[r²SCAN] near-interfacial Ge_i defect in a heterostructure of HfO₂/SiO₂ on Si₀.₇₅Ge₀.₂₅(001) epitaxially strained to Si, 1.4 Å into the amorphous SiO2 from interface 4, the lower (001) face of Si0.75Ge0.25 against SiO2, bonded to 3 O at charge +2, bonded to 1 H + 1 O + 2 Si at charge 0 (remark: one site in one model; one charge is only metastable; the defect moves or rebonds away from this site; not converged with the cell's size; the same calculation in HSE06 missed its lab check): transition level above valence band of Si0.75Ge0.25 (+2/0) = -1.19 eV
[transition-state theory on ωB97M-V//r²SCAN+rVV10] low-cristobalite SiO₂(101) with 4.9 single silanol groups per square nanometre, reaction O-Co(C5H5)* + NH3 → O-Co(NH2)* + CpH (co-reactant's ligand exchange; following O-H* + CoCp2 → O-Co(C5H5)* + CpH; the grafted Co is bonded to one O and one OH of the surface), 1.63 nm² surface cell (remark: r2SCAN+rVV10 missed its lab check on barriers; a spin crossing wasn't calculated; the products lie above the transition state; the reference surface isn't in its lowest form): log10 of the rate constant of crossing the barrier in s⁻¹ (from the adsorbed state, 100 °C) = -14.7, log10 of the rate constant of crossing the barrier in s⁻¹ (from the adsorbed state, 200 °C) = -9.1, log10 of the rate constant of crossing the barrier in s⁻¹ (from the adsorbed state, 300 °C) = -5.6, log10 of the rate constant of crossing the barrier in s⁻¹ (from the adsorbed state, 400 °C) = -3.1
[r²SCAN] excess oxygen atom in a-Ti₃₅Si₂₂N₄₃, avg. over cells, site of lowest energy (remark: a most stable site has a host atom moved to another place, and a lower one may have been missed; a learned potential made the glass): coordination number of O = 3.3
[r²SCAN] amorphous ternary oxide containing indium and zinc in a mole ratio of 2 to 1, 11 O atoms (those within 4 Å of the defect) at interstitial H (charge -1; as H on metal; nearest metals In at 1.8 Å, In at 1.9 Å, Zn at 2.9 Å, In at 3.0 Å and In at 3.2 Å) (remark: not checked against measurements; a learned potential made the glass; usually not the lowest form at this charge; without the cell's charged background, about 0.2 eV higher per unit of positive charge): mean initial-state O 1s binding-energy shift (relative to the same atoms without the defect) = -0.05 eV